DFT results

r2SCAN predicts that tetragonal V2ReRu (P4/mmm) has a mean Bader charge (V) of 1.09 e, a mean Bader charge (Re) of -1.10 e and a mean Bader charge (Ru) of -1.08 e.
HSE06 gives rhombohedral Cs3K3CdCl8 (R-3m) a calculated least direct gap of 5.41 eV and a calculated band gap with spin-orbit coupling of 5.36 eV.
r2SCAN+U+rVV10 gives NiReF6 (P-1) a hole mass (along c) of 6.0 m_e and a hole mass (at 7° from b) of 9.8 m_e.
r2SCAN predicts that the 151Eu Mössbauer effect in orthorhombic Eu4LuSn3S12 (Pmc2_1) has a mean isomer shift against EuF3 of -9.5 mm/s.
r2SCAN predicts that tetragonal Y2RuCu3Ga4 (P-4m2) has a colour CIELAB (L*) of 78, a colour CIELAB (a*) of 4, a colour CIELAB (b*) of 2 and a colour CIELAB (C*) of 5.
In the lab, ZnO (phase not stated) shows a band gap of 3.35 eV (bulk literature value). r2SCAN + SOC gives trigonal ZnO (P3m1) a r2SCAN gap with the coupling of 1.17 eV.
r2SCAN predicts that tetragonal Ca2RhPt3Si4 (P-4m2) has a permittivity at 633 nm (ε1) of -5.3 and a permittivity at 633 nm (ε2) of 16.
r2SCAN+U predicts that double perovskite Nd2CoMnO6 has a site moments without 4f moments (Co) of 2.53 μB and a site moments without 4f moments (Mn) of 2.76 μB.
r2SCAN predicts that Ca9In4H (I4/m) has a quadrupole coupling size (H) of 0.0031 MHz and a highest NQR line (H) of 0.0023 MHz.
r2SCAN+U predicts that orthorhombic Ag2MnHCl6 (Pnnm) has an electrons per atom (filled shells, Cl 3p) of 5.5 and a band centre from the valence band top (filled shells, Cl 3p) of -2.81 eV.
r2SCAN+U shifted to the HSE06 gap gives tetragonal Ba2NiF6 (I4/mmm) a refractive index at long wavelengths of 1.58, an electronic permittivity of 2.51, a refractive index at 589 nm of 1.60, a birefringence at long wavelengths of 0.006, a birefringence at 589 nm of 0.007 and a Abbe number of 78.
r2SCAN+rVV10 predicts that trigonal BaEuCu2Sb2 (P-3m1) has an interband ε2 (0.5 eV) of 7.5, an interband ε2 (0.75 eV) of 7.8, an interband ε2 (1 eV) of 3.1, an interband ε2 (1.25 eV) of 1.5, an interband ε2 (1.5 eV) of 4.9 and an interband ε2 (2 eV) of 21.